Calculated properties

diamond cubic silicon, substitutional Mn dopant (Mn_Si), charge state +1, 2 unpaired electrons, free-carrier scattering neglected, defect concentration 1 × 10²⁰ cm⁻³ | PBEsol (partly with r²SCAN force constants) + T-matrix and Boltzmann transport (remark: the same calculation in r2SCAN missed its lab check on dopants that give free carriers; leaves out scattering by the defect's spin or reorientation; from a small supercell, whose images affect the defect strongly; sensitive to a small gap between the defect's levels) | average phonon-defect scattering rate at 1 THz due to the mass difference only: 0.032 ns⁻¹ | average phonon-defect scattering rate at 1.5 THz due to the mass difference only: 0.19 ns⁻¹ | average phonon-defect scattering rate at 2 THz due to the mass difference only: 0.79 ns⁻¹ | average phonon-defect scattering rate at 3 THz due to the mass difference only: 18 ns⁻¹ | average phonon-defect scattering rate at 4 THz due to the mass difference only: 34 ns⁻¹ | average phonon-defect scattering rate at 6 THz due to the mass difference only: 20 ns⁻¹
beta-silicon carbide, Mg dopant on a C site (Mg_C), neutral, off-site Mg, vacancy–interstitial-like, defect concentration 1×10²⁰ cm⁻³ | r²SCAN + T-matrix and Boltzmann transport (remark: this method missed its lab check) | average phonon-defect scattering rate at 2 THz due to the mass difference only: 0.013 ns⁻¹ | average phonon-defect scattering rate at 3 THz due to the mass difference only: 0.070 ns⁻¹ | average phonon-defect scattering rate at 4 THz due to the mass difference only: 0.25 ns⁻¹ | average phonon-defect scattering rate at 6 THz due to the mass difference only: 1.7 ns⁻¹ | average phonon-defect scattering rate at 8 THz due to the mass difference only: 8.9 ns⁻¹ | average phonon-defect scattering rate at 12 THz due to the mass difference only: 7.6 ns⁻¹
monoclinic gallia, Cd dopant on a Ga site (Cd_Ga), octahedrally coordinated Ga site, q = -1, defect density 1e20 cm⁻³, without phonon-carrier scattering | r²SCAN + T-matrix and Boltzmann transport (remark: this method missed its lab check on dopants that give free carriers) | average phonon-defect scattering rate at 1.5 THz due to the mass difference only: 0.19 ns⁻¹ | average phonon-defect scattering rate at 2 THz due to the mass difference only: 0.81 ns⁻¹ | average phonon-defect scattering rate at 3 THz due to the mass difference only: 6.7 ns⁻¹ | average phonon-defect scattering rate at 4 THz due to the mass difference only: 21 ns⁻¹ | average phonon-defect scattering rate at 6 THz due to the mass difference only: 13 ns⁻¹
periclase (magnesia), Bi dopant on a Mg site (Bi_Mg), charge state +3, free-carrier scattering neglected, defect concentration 1 × 10²⁰ cm⁻³ | r²SCAN + T-matrix and Boltzmann transport (remark: this method missed its lab check on dopants that give free carriers) | average phonon-defect scattering rate at 2 THz due to the mass difference only: 15 ns⁻¹ | average phonon-defect scattering rate at 3 THz due to the mass difference only: 700 ns⁻¹ | average phonon-defect scattering rate at 4 THz due to the mass difference only: 150 ns⁻¹ | average phonon-defect scattering rate at 6 THz due to the mass difference only: 44 ns⁻¹ | average phonon-defect scattering rate at 8 THz due to the mass difference only: 27 ns⁻¹ | average phonon-defect scattering rate at 12 THz due to the mass difference only: 22 ns⁻¹
wurtzite gallium(III) nitride, Cu dopant on a Ga site (Cu_Ga), charge state 0, 2 unpaired spins, defect concentration 1e20 cm⁻³ | r²SCAN + T-matrix and Boltzmann transport (remark: this method missed its lab check; leaves out scattering by the defect's spin or reorientation; rough, as its electronic state depends on the k-points) | average phonon-defect scattering rate at 1 THz due to the mass difference only: 0.00036 ns⁻¹ | average phonon-defect scattering rate at 1.5 THz due to the mass difference only: 0.0019 ns⁻¹ | average phonon-defect scattering rate at 2 THz due to the mass difference only: 0.0062 ns⁻¹ | average phonon-defect scattering rate at 3 THz due to the mass difference only: 0.038 ns⁻¹ | average phonon-defect scattering rate at 4 THz due to the mass difference only: 0.21 ns⁻¹ | average phonon-defect scattering rate at 6 THz due to the mass difference only: 1.2 ns⁻¹
monoclinic hafnium dioxide, As dopant on an O site (As_O), threefold-coordinated O site, charge state +1, As relaxed off-site into an interstitial–vacancy-like configuration, free-carrier scattering neglected, defect concentration 1×10²⁰ cm⁻³ | PBEsol (partly with r²SCAN force constants) + T-matrix and Boltzmann transport (remark: the same calculation in r2SCAN missed its lab check on dopants that give free carriers; the host's anharmonic force constants fit less well than usual) | average phonon-defect scattering rate at 1.5 THz due to the mass difference only: 0.19 ns⁻¹ | average phonon-defect scattering rate at 2 THz due to the mass difference only: 0.82 ns⁻¹ | average phonon-defect scattering rate at 3 THz due to the mass difference only: 21 ns⁻¹ | average phonon-defect scattering rate at 4 THz due to the mass difference only: 13 ns⁻¹ | average phonon-defect scattering rate at 6 THz due to the mass difference only: 26 ns⁻¹ | average phonon-defect scattering rate at 8 THz due to the mass difference only: 45 ns⁻¹